We ran the study of a defect (r²SCAN+rVV10, against HSE06's band edges, with one trapped carrier's self-interaction removed) on a Sb atom occupying a Se lattice site (Sb_Se) in RbErZnSe3 [Cmcm] and found that its E_form (mid-gap Fermi level, growth conditions favoring the defect) is 1.12 eV.